orthorhombic Nb3C2 (space group Cmcm) by optPBE-vdW (remark: doubtful: it includes the strain energy of another functional's geometry) → energy of formation -0.51 eV per atom
tetragonal Ta2MnPd9 (space group I4/mmm), I4/mmm order with 56% unlike pairs by HSE (remark: doubtful: it includes the strain energy of another functional's geometry) → energy of formation -0.62 eV per atom
hexagonal Ti3Ru2In3 (space group P-62m) by SevenNet-0 (machine-learned potential) → energy of formation -0.39 eV per atom
AcInOTe2 (space group P4/nmm) by GGA-PBEsol → energy of formation -1.59 eV per atom
monoclinic BaTa3O8 (space group C2/m) by BEEF-vdW → energy of formation -2.82 eV per atom
La3LuSc2O9 (space group P3m1) by LAK (remark: doubtful: it includes the strain energy of another functional's geometry) → energy of formation -3.67 eV per atom
tetragonal Nb2FeNi9 (space group P4/mmm) by MACE-MPA-0 (machine-learned potential) → energy of formation -0.16 eV per atom
tetragonal Ag8Al (space group I4/mmm) by SOGGA11 → energy of formation -0.03 eV per atom
Sr2CdZnO2S2 (space group P3m1) by GGA-PBEsol → energy of formation -1.81 eV per atom
monoclinic Cd3HgS2Te2 (space group Pm) by rSCAN (remark: doubtful: it includes the strain energy of another functional's geometry) → energy of formation -0.51 eV per atom
trigonal PtSnMoTe6 (space group P3m1) by r2SCAN+rVV10 → energy of formation -0.16 eV per atom
orthorhombic NbSTe (space group Imma) by AM05 (remark: doubtful: it includes the strain energy of another functional's geometry) → energy of formation -0.36 eV per atom
AgZnPS2O2 (space group C2) by LAK → energy of formation -1.26 eV per atom
orthorhombic VNi2Si3 (space group Ibam) by GGA-PBEsol → energy of formation -0.32 eV per atom
trigonal Hf3ScP4 (space group P3m1) by GGA-PBEsol → energy of formation -1.41 eV per atom
orthorhombic MnPt6Ni5 (space group Immm) by PET-OMat-S (machine-learned potential) → energy of formation -0.17 eV per atom
MnWCr4 (space group Pmma) by TM (remark: doubtful: it includes the strain energy of another functional's geometry) → energy of formation 0.15 eV per atom
monoclinic B3AsSb2 (space group Cm) by AM05 (remark: doubtful: it includes the strain energy of another functional's geometry) → energy of formation 0.61 eV per atom
tetragonal PdAg4Zn4 (space group I4/mmm) by HSE → energy of formation -0.17 eV per atom
TiAlPt10P2 (space group I4/mmm) by HSE (remark: doubtful: it includes the strain energy of another functional's geometry) → energy of formation -0.82 eV per atom
orthorhombic Cu2TiSe2Te (space group Imm2) by r²SCAN → energy of formation -0.54 eV per atom
monoclinic Fe5Pt2 (space group C2/m) by MACE-MPA-0 (machine-learned potential) → energy of formation -0.07 eV per atom
trigonal SnPb2STe2 (space group P-3m1) by r²SCAN → energy of formation -0.46 eV per atom
orthorhombic Cd7HgSeTe7 (space group Pmm2) by SevenNet-0 (machine-learned potential) → energy of formation -0.45 eV per atom